Calculated properties

Formula & Symmetry & Case & Functional & Result \\
\hline
ordered In$_{0.5}$Ga$_{0.5}$AlO$_3$ & R$\bar{3}$ & uniaxial strain ε = -1% along [0001] & r2SCAN meta-GGA & E$_{strained}$ − E$_{unstrained}$ 0.907 meV atom⁻¹; σ$_{uniaxial}$ (tensile > 0) -2.777 GPa \\
Ba$_2$LaTaO$_6$ & R$\bar{3}$ & under biaxial strain of -2% in the (0001) plane & vdW-DF2 & E$_{strained}$ − E$_{unstrained}$ 9.192 meV atom⁻¹; average in-plane normal stress (+ tensile, − compressive) -4.111 GPa \\
L12 NbRh$_3$ & - & under biaxial strain of -2% in the (111) plane & PET-OMat-S (machine-learned potential) & E$_{strained}$ − E$_{unstrained}$ 21.09 meV atom⁻¹; average in-plane normal stress (+ tensile, − compressive) -11.96 GPa \\
cubic potassium tantalate & - & [001], [110] shear strain component = +5.4% & SevenNet-0 (machine-learned potential) & E$_{strained}$ − E$_{unstrained}$ 10.61 meV atom⁻¹; shearing stress 4.848 GPa \\
Ca$_4$H$_6$BrCl & C2/m & under biaxial strain of +1.5% in the (010) plane & r2SCAN+D3(BJ) & E$_{strained}$ − E$_{unstrained}$ 1.792 meV atom⁻¹; average in-plane normal stress (+ tensile, − compressive) 1.308 GPa \\
ZnAl4As4S & R3m & +2.4% biaxial strain in the (0001) plane, other dimensions held & DFT (PBEsol) & E$_{strained}$ − E$_{unstrained}$ 13.25 meV atom⁻¹; average in-plane normal stress (+ tensile, − compressive) 3.786 GPa \\
MgZn$_2$O$_3$ & I4/mmm & under biaxial strain of +2.25% in the (001) plane, other dimensions fixed & PET-MAD-S 1.6 (machine-learned potential) & E$_{strained}$ − E$_{unstrained}$ 11.04 meV atom⁻¹; average in-plane normal stress (+ tensile, − compressive) 7.659 GPa \\
titanium orthosilicate & Cmmm & [010], [001] shear strain component = +4.5% & BLYP & E$_{strained}$ − E$_{unstrained}$ 6.723 meV atom⁻¹; shearing stress 4.923 GPa \\
CsRbCaCl$_4$ & I4mm & under biaxial strain of +1.2% in the (001) plane & r2SCAN meta-GGA & E$_{strained}$ − E$_{unstrained}$ 1.392 meV atom⁻¹; average in-plane normal stress (+ tensile, − compressive) 0.520 GPa \\
Ba$_2$SrH$_3$O$_3$Br$_3$ & R3 & uniaxial strain ε = +1% along [11$\bar{2}$0] & r2SCAN meta-GGA & E$_{strained}$ − E$_{unstrained}$ 0.244 meV atom⁻¹; σ$_{uniaxial}$ (tensile > 0) 0.374 GPa \\
ordered Zr$_{0.5}$Ti$_{0.5}$PtSi & P$\bar{4}$m2 & under biaxial strain of -0.8% in the (100) plane & r2SCAN+D3(BJ) & E$_{strained}$ − E$_{unstrained}$ 2.235 meV atom⁻¹; average in-plane normal stress (+ tensile, − compressive) -2.563 GPa \\
ordered AlAs$_{0.4}$P$_{0.6}$ & R3m & under biaxial strain of +1.5% in the (0001) plane & PET-MAD-S 1.6+D3(BJ) (machine-learned potential) & E$_{strained}$ − E$_{unstrained}$ 5.047 meV atom⁻¹; average in-plane normal stress (+ tensile, − compressive) 2.490 GPa \\
NaCl-type tin selenide & - & uniaxial strain ε = +1.2% along [110] & DFT-LDA & E$_{strained}$ − E$_{unstrained}$ 0.660 meV atom⁻¹; σ$_{uniaxial}$ (tensile > 0) 0.756 GPa \\
AlSiCN & P3m1 & under biaxial strain of -1.2% in the (0001) plane & DFT (PBEsol) & E$_{strained}$ − E$_{unstrained}$ 5.170 meV atom⁻¹; average in-plane normal stress (+ tensile, − compressive) -6.652 GPa \\
2H-ScCuO2 & P63/mmc & -2% uniaxial strain along [1-100] & SevenNet-0 (machine-learned potential) & E$_{strained}$ − E$_{unstrained}$ 2.293 meV atom⁻¹; σ$_{uniaxial}$ (tensile > 0) -2.816 GPa \\
dolomite CaMgC$_2$O$_6$ & R$\bar{3}$ & uniaxial strain ∥ [0001]: +1.5%, transverse dimensions constant & r2SCAN meta-GGA & E$_{strained}$ − E$_{unstrained}$ 0.563 meV atom⁻¹; σ$_{uniaxial}$ (tensile > 0) 1.712 GPa \\